{"compound": "Mn5Si3-type Y₅Si₃(0001) on top of hexagonal cadmium sulfide (0001)A", "method": "r2SCAN+rVV10", "shortest distance across [Å]": 2.67, "interface dipole [eV]": -1.40}